With r2SCAN+U, we obtain for Fe4DyBaO7 (#1) (300 K) a heat-carrier mean free path (median) of 8.4 nm, a median v_g (heat carriers) of 2.2 km s⁻¹ and a median τ_ph (heat carriers) of 3.5 ps.

With r2SCAN, we obtain for tetragonal MoSrO4 (600 K) a heat-carrier mean free path (median) of 7.2 nm, a median v_g (heat carriers) of 2.5 km s⁻¹ and a median τ_ph (heat carriers) of 2.7 ps.

Calculations on Ni2Ti2GeSb (#122) (600 K) with r2SCAN yield a heat-carrier mean free path (median) of 26 nm, a median v_g (heat carriers) of 3.1 km s⁻¹ and a median τ_ph (heat carriers) of 6.6 ps.

With r2SCAN, we obtain for CaHgO2 (R-3m) (at 300 K) a heat-carrier mean free path (median) of 53 nm, a median v_g (heat carriers) of 2.9 km s⁻¹ and a median τ_ph (heat carriers) of 20 ps.

With r2SCAN+U, we obtain for SnMn2O4 (#74) (600 K) a heat-carrier mean free path (median) of 45 nm, a median v_g (heat carriers) of 3.2 km s⁻¹ and a median τ_ph (heat carriers) of 13 ps.

Calculations on Dy2O2(SO4) (C2/c) (at 300 K) with r2SCAN yield a heat-carrier mean free path (median) of 11 nm, a median v_g (heat carriers) of 2.2 km s⁻¹ and a median τ_ph (heat carriers) of 5.2 ps.

With r2SCAN, we obtain for CaNa2P4O12 (#125) (600 K) a heat-carrier mean free path (median) of 2.9 nm, a median v_g (heat carriers) of 2.8 km s⁻¹ and a median τ_ph (heat carriers) of 1.2 ps.

Calculations on InSnTe (R-3m) (at 600 K) with r2SCAN+rVV10 yield a heat-carrier mean free path (median) of 35 nm, a median v_g (heat carriers) of 1.5 km s⁻¹ and a median τ_ph (heat carriers) of 23 ps.

Calculations on W2GaLiO8 (#13) (300 K) with r2SCAN yield a heat-carrier mean free path (median) of 16 nm, a median v_g (heat carriers) of 2.4 km s⁻¹ and a median τ_ph (heat carriers) of 6.5 ps.

Calculations on RuAlInO6 (#163) (600 K) with r2SCAN yield a heat-carrier mean free path (median) of 19 nm, a median v_g (heat carriers) of 3.3 km s⁻¹ and a median τ_ph (heat carriers) of 5.4 ps.

Calculations on MgTi2O5 (Cmcm) (at 600 K) with r2SCAN yield a heat-carrier mean free path (median) of 2.2 nm, a median v_g (heat carriers) of 3.3 km s⁻¹ and a median τ_ph (heat carriers) of 0.62 ps.

Calculations on InSmBa3S6 (#167) (300 K) with r2SCAN+rVV10 yield a heat-carrier mean free path (median) of 35 nm, a median v_g (heat carriers) of 2.4 km s⁻¹ and a median τ_ph (heat carriers) of 13 ps.

With r2SCAN, we obtain for MgP2 (#33) (300 K) a heat-carrier mean free path (median) of 130 nm, a median v_g (heat carriers) of 3.2 km s⁻¹ and a median τ_ph (heat carriers) of 37 ps.

Calculations on ZnCd2S3 (#44) (300 K) with r2SCAN yield a heat-carrier mean free path (median) of 150 nm, a median v_g (heat carriers) of 2.1 km s⁻¹ and a median τ_ph (heat carriers) of 64 ps.

With r2SCAN+rVV10, we obtain for MgHgSe2 (P1) (at 300 K) a heat-carrier mean free path (median) of 5.2 nm, a median v_g (heat carriers) of 1.4 km s⁻¹ and a median τ_ph (heat carriers) of 4.3 ps.

With r2SCAN, we obtain for Bi2Pd2ZrMg (#122) (300 K) a heat-carrier mean free path (median) of 77 nm, a median v_g (heat carriers) of 1.9 km s⁻¹ and a median τ_ph (heat carriers) of 35 ps.

With r2SCAN+rVV10, we obtain for InAgTeS (#9) (300 K) a heat-carrier mean free path (median) of 35 nm, a median v_g (heat carriers) of 1.5 km s⁻¹ and a median τ_ph (heat carriers) of 19 ps.

With r2SCAN+U, we obtain for FeMg2F6 (#136) (300 K) a heat-carrier mean free path (median) of 20 nm, a median v_g (heat carriers) of 3.2 km s⁻¹ and a median τ_ph (heat carriers) of 5.6 ps.

With r2SCAN, we obtain for alpha-Dy2S3 (300 K) a heat-carrier mean free path (median) of 22 nm, a median v_g (heat carriers) of 2.2 km s⁻¹ and a median τ_ph (heat carriers) of 8.5 ps.

With r2SCAN, we obtain for CoMnTiGe (#216) (300 K) a heat-carrier mean free path (median) of 32 nm, a median v_g (heat carriers) of 2.9 km s⁻¹ and a median τ_ph (heat carriers) of 13 ps.

Calculations on Th2PON (#156) (300 K) with r2SCAN yield a heat-carrier mean free path (median) of 83 nm, a median v_g (heat carriers) of 2.5 km s⁻¹ and a median τ_ph (heat carriers) of 32 ps.

Calculations on Ca2Sr2Sb2O (#139) (300 K) with r2SCAN+rVV10 yield a heat-carrier mean free path (median) of 27 nm, a median v_g (heat carriers) of 2.5 km s⁻¹ and a median τ_ph (heat carriers) of 11 ps.

With r2SCAN, we obtain for CaGeWO6 (#163) (600 K) a heat-carrier mean free path (median) of 13 nm, a median v_g (heat carriers) of 2.9 km s⁻¹ and a median τ_ph (heat carriers) of 4.2 ps.

With r2SCAN+rVV10, we obtain for CdMgTe2 (#6) (300 K) a heat-carrier mean free path (median) of 60 nm, a median v_g (heat carriers) of 1.3 km s⁻¹ and a median τ_ph (heat carriers) of 41 ps.

With r2SCAN+U+rVV10, we obtain for W3CsCl9 (#147) (300 K) a heat-carrier mean free path (median) of 21 nm, a median v_g (heat carriers) of 1.4 km s⁻¹ and a median τ_ph (heat carriers) of 14 ps.

With r2SCAN+U, we obtain for wolframite-type MnMoO4 (P2/c) (at 300 K) a heat-carrier mean free path (median) of 12 nm, a median v_g (heat carriers) of 3.0 km s⁻¹ and a median τ_ph (heat carriers) of 3.7 ps.

With r2SCAN+rVV10, we obtain for Sn2Sr5P6 (#55) (300 K) a heat-carrier mean free path (median) of 35 nm, a median v_g (heat carriers) of 2.4 km s⁻¹ and a median τ_ph (heat carriers) of 13 ps.

With r2SCAN, we obtain for In2CaP2 (#194) (300 K) a heat-carrier mean free path (median) of 76 nm, a median v_g (heat carriers) of 2.6 km s⁻¹ and a median τ_ph (heat carriers) of 27 ps.

With r2SCAN+rVV10, we obtain for Zn2TeSe (#122) (300 K) a heat-carrier mean free path (median) of 120 nm, a median v_g (heat carriers) of 2.1 km s⁻¹ and a median τ_ph (heat carriers) of 57 ps.

With r2SCAN, we obtain for L10 GaMn (#123) (300 K) a heat-carrier mean free path (median) of 14 nm, a median v_g (heat carriers) of 2.3 km s⁻¹ and a median τ_ph (heat carriers) of 5.4 ps.

With r2SCAN, we obtain for BaSiO3 (#15) (600 K) a heat-carrier mean free path (median) of 20 nm, a median v_g (heat carriers) of 2.6 km s⁻¹ and a median τ_ph (heat carriers) of 5.6 ps.

With r2SCAN+U, we obtain for SnMn2Sr2O8 (#12) (300 K) a heat-carrier mean free path (median) of 63 nm, a median v_g (heat carriers) of 3.2 km s⁻¹ and a median τ_ph (heat carriers) of 17 ps.